Computed values

HSE06 on r2SCAN geometries run on a-InGaZnO4 cooled at a rate of 3 × 10¹² K/s, O atom (bonded to 1 In, 1 Ga and 1 Zn; 3.44 Å from the defect) at interstitial H (charge +1; as a hydroxyl; nearest metals Zn at 2.4 Å, Zn at 2.5 Å, In at 2.6 Å, Ga at 2.9 Å and In at 3.0 Å) (remark: such values missed their lab check; a learned potential made the glass; includes a lasting rearrangement of the glass) finished: nuclear quadrupole coupling constant C_Q of ¹⁷O = 4.28 MHz
HSE06 run on zircon (ZrSiO4), silicon–oxygen divacancy, charge-state-specific ground-state geometry (remark: not checked against measurements) finished: (2-/3-) defect level above the top of the valence band = 5.80 eV, dε(-2/-3)/dP, referenced to the VBM = 17 meV/GPa, pressure coefficient of the (-2/-3) transition level relative to the conduction band, as depth below the CBM = 11 meV/GPa
ωB97X-D3(BJ) run on gaseous Fe(OH)(Me-amd)⁻, quartet, rearranged, anion of: (N,N'-dimethylacetamidinato)(hydroxo)iron finished: vibrational zero-point energy = 3.866 eV
r2SCAN run on GaAs, As-on-Ga antisite defect, spin-polarized, total moment 1 μB at charge state +1 and 0 μB at charge state 0 (remark: this level is far from its measurements; such barriers missed their lab check, and real ones can be far lower) finished: classical barrier to electron trapping by the defect in charge state +1, from configuration-coordinate curves = 0.16 eV, Marcus barrier for electron capture in charge state +1 = 0.16 eV, classical activation energy for hole capture at charge 0, from the CC diagram = 0.63 eV, hole capture barrier from Marcus theory (initial charge state 0) = 0.55 eV
PBEsol ΔSCF on r2SCAN+rVV10 geometries run on clean m-HfO2(-111), surface Hf atom (bonded to 6 O, and to F of the adsorbate; 0.9 Å below the adsorbate-free surface's top heavy atom; one of 2 alike) beside reacted hexafluorobutadiene (split into C4F5 (on Hf and O) and F (on Hf)), surface coverage 0.76 nm⁻² (remark: its lab check passed, but had no case like this; its calibration, in a metal, may not carry over; other products may be lower; less sure for a transition metal in a compound) finished: hafnium 4f7/2 ionisation energy referred to the adsorbate-free surface's vacuum level after calibration against a single measured line = 21.39 eV
r2SCAN on r2SCAN+rVV10 geometries run on clean Mo(110) surface, N atom (bonded to 3 C, and to Mo of the surface) of intact adsorbed NMe3, surface coverage 0.89 nm⁻² finished: initial-state Bader charge of N (no core hole) = -1.13 e, final-state partial charge on N from Bader analysis, including the charge of the core hole = -1.15 e, adsorbate Bader electron gain in the core-hole state (overstates charge transfer) = 0.36
harmonic transition-state theory on optB88-vdW//rev-vdW-DF2 run on the reaction Ta(CH3O)3N* → Ta(CH3O)2N* + CH3O* on N-terminated ε-TaN(10-11) (remark: the same calculation in rev-vdW-DF2 missed its lab check on barriers) finished: log₁₀ of the forward rate constant kf (s⁻¹) at 200 °C = 7.0, log₁₀ of the forward rate constant kf (s⁻¹) at 300 °C = 7.9, log₁₀ of the forward rate constant kf (s⁻¹) at 400 °C = 8.4, log10 of the reverse rate constant in s⁻¹ at 300 °C, per site at unit coverages = 2.0
rev-vdW-DF2 run on NH2N adsorbed on the Ni (111) facet (remark: this method missed its lab check) finished: ΔE_form (ref. NH3(g) and H2(g)) = 0.98 eV